Formula & Space group & System & Theory & γ$_{surf}$ [J/m²] \\
\hline
Zr$_{3}$Ni$_{2}$Si$_{3}$(30$\bar{3}$1) slab & No. 189 & no spin & DFT-r2SCAN & 1.86 \\
CuGa$_{3}$O$_{5}$(100) slab & No. 12 & - & r²SCAN+U+rVV10 & 0.88 \\
HfTa$_{2}$Nb$_{2}$W$_{12}$Os$_{2}$(110) slab & No. 65 & - & DFT-r2SCAN & 3.25 \\
Hg$_{3}$SeS$_{2}$(010) slab & No. 9 & - & r²SCAN+rVV10 & 0.31 \\